First-principles data

* a-GaZnO (Ga:Zn = 5:1), Ga atom (bonded to 4 O; 3.74 Å from the defect) at an O vacancy holding one H (charge +1; as H on metal; the missing O was bonded to 3 Ga; nearest metals Ga at 1.9 Å, Ga at 2.0 Å, Ga at 2.3 Å, Ga at 3.4 Å and Ga at 3.4 Å): r²SCAN (remark: not checked against measurements; a learned potential made the glass; without the cell's charged background, about 0.2 eV higher per unit of positive charge; with the core hole its sign may differ) initial-state Ga 1s core-level shift (CLS) from the mean Ga binding energy in the defect-free film 0.04 eV, initial-state Ga 1s core-level binding energy shift relative to the same atom in the defect-free structure 0.33 eV
* amorphous In-Ga-Zn oxide (In:Ga:Zn = 2:3:1), Ga atom (bonded to 4 O; 3.79 Å from the defect) at interstitial H (charge -1; as H on metal; nearest metals Ga at 1.6 Å, In at 2.0 Å, Zn at 3.0 Å, Ga at 3.1 Å and In at 3.5 Å): r²SCAN (remark: not checked against measurements; a learned potential made the glass; usually not the lowest form at this charge; includes a lasting rearrangement of the glass; without the cell's charged background, about 0.2 eV higher per unit of positive charge; with the core hole its sign may differ) initial-state Ga 1s core-level shift (CLS) from the mean Ga binding energy in the defect-free film -0.22 eV, initial-state Ga 1s core-level binding energy shift relative to the same atom in the defect-free structure -0.02 eV
* a-GaZnO (Ga:Zn = 2:1), Ga atom (bonded to 4 O; 3.07 Å from the defect) at an O vacancy (charge +2; the missing O was bonded to 2 Ga and 1 Zn; nearest metals Zn at 1.7 Å, Ga at 2.2 Å, Ga at 2.6 Å, Ga at 3.1 Å and Zn at 3.1 Å): r²SCAN (remark: not checked against measurements; a learned potential made the glass; includes a lasting rearrangement of the glass; without the cell's charged background, about 0.2 eV higher per unit of positive charge; with the core hole its sign may differ) initial-state Ga 1s core-level shift (CLS) from the mean Ga binding energy in the defect-free film -0.04 eV, initial-state Ga 1s core-level binding energy shift relative to the same atom in the defect-free structure -0.35 eV
* a-InGaO (In:Ga = 1:1), Ga atom (bonded to 4 O; 3.71 Å from the defect) at two interstitial H from a split H2 (charge 0; as one H on metal and a hydroxyl; the metals nearest to either H are In at 1.8 Å, Ga at 2.3 Å, In at 2.7 Å, In at 2.7 Å and In at 2.8 Å): r²SCAN (remark: not checked against measurements; a learned potential made the glass; with the core hole its sign may differ) initial-state Ga 1s core-level shift (CLS) from the mean Ga binding energy in the defect-free film 0.02 eV, initial-state Ga 1s core-level binding energy shift relative to the same atom in the defect-free structure 0.02 eV
* non-crystalline Ga2O3, Ga atom (bonded to 5 O; 3.44 Å from the defect) at an O vacancy holding one H (charge -1; as H on metal; the missing O was bonded to 3 Ga; nearest metals Ga at 1.6 Å, Ga at 1.9 Å, Ga at 2.1 Å, Ga at 3.2 Å and Ga at 3.4 Å): r²SCAN (remark: not checked against measurements; a learned potential made the glass; metals trap two of the electrons; without the cell's charged background, about 0.2 eV higher per unit of positive charge; with the core hole its sign may differ) initial-state Ga 1s core-level shift (CLS) from the mean Ga binding energy in the defect-free film -0.03 eV, initial-state Ga 1s core-level binding energy shift relative to the same atom in the defect-free structure 0.03 eV
* a-GaZnO (Ga:Zn = 1:1), Ga atom (bonded to 4 O; 2.82 Å from the defect) at an O vacancy holding one H (charge +1; as H on metal; the missing O was bonded to 2 Ga and 1 Zn; nearest metals Ga at 1.8 Å, Zn at 2.0 Å, Ga at 2.8 Å, Ga at 3.5 Å and Ga at 3.6 Å): r²SCAN (remark: not checked against measurements; a learned potential made the glass; without the cell's charged background, about 0.2 eV higher per unit of positive charge; with the core hole its sign may differ) initial-state Ga 1s core-level shift (CLS) from the mean Ga binding energy in the defect-free film 0.72 eV, initial-state Ga 1s core-level binding energy shift relative to the same atom in the defect-free structure 0.30 eV
* amorphous In-Ga oxide (In:Ga = 1:5), Ga atom (bonded to 4 O; 3.15 Å from the defect) at interstitial H (charge -1; as H on metal; nearest metals Ga at 1.5 Å, In at 2.5 Å, Ga at 2.8 Å, Ga at 2.9 Å and Ga at 3.2 Å): r²SCAN (remark: not checked against measurements; a learned potential made the glass; usually not the lowest form at this charge; without the cell's charged background, about 0.2 eV higher per unit of positive charge; with the core hole its sign may differ) initial-state Ga 1s core-level shift (CLS) from the mean Ga binding energy in the defect-free film 0.22 eV, initial-state Ga 1s core-level binding energy shift relative to the same atom in the defect-free structure 0.15 eV
* non-crystalline In–Ga–Zn oxide with [In]:[Ga]:[Zn] = 1:4:1, Ga atom (bonded to 5 O; 2.55 Å from the defect) at interstitial H (charge +1; as a hydroxyl; nearest metals Ga at 2.3 Å, Zn at 2.3 Å, Ga at 2.4 Å, Ga at 2.5 Å and In at 2.8 Å): r²SCAN (remark: not checked against measurements; a learned potential made the glass; without the cell's charged background, about 0.2 eV higher per unit of positive charge; with the core hole its sign may differ) initial-state Ga 1s core-level shift (CLS) from the mean Ga binding energy in the defect-free film 0.21 eV, initial-state Ga 1s core-level binding energy shift relative to the same atom in the defect-free structure 0.19 eV
* a-GaZnO (Ga:Zn = 1:2), Ga atom (with a share of the trapped electrons; neighbours O at 1.90, 1.93, 2.16 and 2.19 Å; nearest metal Zn at 2.78 Å; 1.78 Å from the defect) at an O vacancy with one H 2.4 Å away (charge -1; as H on metal; the missing O was bonded to 1 Ga and 3 Zn; the metals nearest to the vacant site are Zn at 1.6 Å, Ga at 1.8 Å, Zn at 2.0 Å, Zn at 2.5 Å and Zn at 3.5 Å): r²SCAN (remark: not checked against measurements; a learned potential made the glass; metals trap two of the electrons, and in HSE06 such forms are almost never as stable as charge +1; without the cell's charged background, about 0.2 eV higher per unit of positive charge; with the core hole its sign may differ) initial-state Ga 1s core-level shift (CLS) from the mean Ga binding energy in the defect-free film 0.43 eV, initial-state Ga 1s core-level binding energy shift relative to the same atom in the defect-free structure -0.01 eV
* amorphous In-Ga-Zn oxide (In:Ga:Zn = 3:2:1), Ga atom (neighbours O at 1.82, 1.83, 1.90 and 1.97 Å; nearest metal Ga at 2.82 Å; 1.86 Å from the defect) at an O vacancy (charge +2; the missing O was bonded to 1 In and 2 Ga; nearest metals Ga at 1.9 Å, Ga at 2.1 Å, In at 2.1 Å, In at 3.3 Å and Ga at 3.5 Å): r²SCAN (remark: not checked against measurements; a learned potential made the glass; includes a lasting rearrangement of the glass; without the cell's charged background, about 0.2 eV higher per unit of positive charge; with the core hole its sign may differ) initial-state Ga 1s core-level shift (CLS) from the mean Ga binding energy in the defect-free film 0.81 eV, initial-state Ga 1s core-level binding energy shift relative to the same atom in the defect-free structure 0.69 eV